{"compound": "tetragonal FeCr₂O₄", "method": "HSE06", "maximum absolute site-projected moment within Fe spheres [Bohr magnetons]": 3.33, "maximum absolute site-projected moment within Cr spheres [Bohr magnetons]": 2.47}
{"compound": "KHgPuSe3", "space_group": "Cmcm", "method": "r2SCAN+rVV10", "site-resolved magnetic moment (Pu) [Bohr magnetons]": 4.87}
{"compound": "Mg₃Se₂S", "space_group": "Cc", "method": "r2SCAN+rVV10", "m_h* (4° from c*) [m0]": 0.83, "hole effective mass at 4 degrees from the crystallographic a direction [m0]": 2.2, "hole effective mass along [010] [m0]": 3.3}
{"compound": "MoPdPt₁₄", "space_group": "P4/mmm", "method": "r2SCAN", "absorption cross section per unit volume of a small sphere in water from 400 to 700 nm [μm²/μm³]": 9.7, "absorption cross section per unit volume of a small sphere in water from 700 to 1350 nm [μm²/μm³]": 1.8}
{"compound": "GeNb4Se8", "space_group": "P63/mmc", "method": "r2SCAN", "average Ge Bader charge [e]": 0.81, "average Nb Bader charge [e]": 1.44, "average Se Bader charge [e]": -0.82}
{"compound": "Ca₂MgGa₃Al₄", "space_group": "P4̄m2", "method": "r2SCAN", "average Ca Bader charge [e]": 1.37, "average Mg Bader charge [e]": 1.46, "average Ga Bader charge [e]": -1.96, "average Al Bader charge [e]": 0.42}
{"compound": "CdCoTeO₆", "space_group": "P3̄1c", "method": "r2SCAN+U", "average Cd Bader charge [e]": 1.46, "average Co Bader charge [e]": 1.71, "average Te Bader charge [e]": 3.41, "average O Bader charge [e]": -1.10}
{"compound": "CaMg₅Zn₂", "space_group": "Immm", "method": "r2SCAN", "absorption cross section per unit volume of a small sphere in water from 400 to 700 nm [μm²/μm³]": 12, "absorption cross section per unit volume of a small sphere in water from 700 to 1350 nm [μm²/μm³]": 3.0}
{"compound": "NaCl-type HgPo", "method": "r2SCAN+rVV10", "shortest Hg–Po bond length [Å]": 3.10}
{"compound": "La₂Ir₃AgGa₄", "space_group": "P4̄m2", "system": "193Ir Mössbauer spectrum", "method": "r2SCAN", "mean IS (vs. metallic Ir) [mm/s]": 0.76}
{"compound": "FrGdMo₂O₈", "space_group": "P3̄m1", "method": "r2SCAN+U shifted to the HSE06 gap", "static index of refraction (electronic only)": 1.76, "high-frequency dielectric constant": 3.11, "refractive index at a wavelength of 589 nm": 1.80, "Δn(λ → ∞)": 0.032, "Δn(589 nm)": 0.033, "Abbe number (ν_d)": 31}
{"compound": "MgCuAs₂", "space_group": "Fmmm", "method": "r2SCAN", "electron occupation of the 3d subshell per copper atom": 9.8, "centre of gravity of the occupied Cu 3d states with respect to the Fermi energy [eV]": -3.16, "electron occupation of the 4s subshell per arsenic atom": 1.8, "centre of gravity of the occupied As 4s states with respect to the Fermi energy [eV]": -10.90, "electron occupation of the 4p subshell per arsenic atom": 4.0, "centre of gravity of the occupied As 4p states with respect to the Fermi energy [eV]": -3.34}